With rev-vdW-DF2, we obtain for CH2NH2* dissociation to CHNH2* + H* on the HfN(100) surface exposing both Hf and N (remark: this method missed its lab check; the program warned about an electronic state) an energy barrier for the surface reaction from the adsorbed initial state of 1.56 eV.

With r2SCAN+rVV10//rev-vdW-DF2, we obtain for *CCHOH → *CCHO + *H over Ru(0001) (remark: the same calculation in rev-vdW-DF2 missed its lab check) an energy barrier for the surface reaction from the adsorbed initial state of 0.81 eV.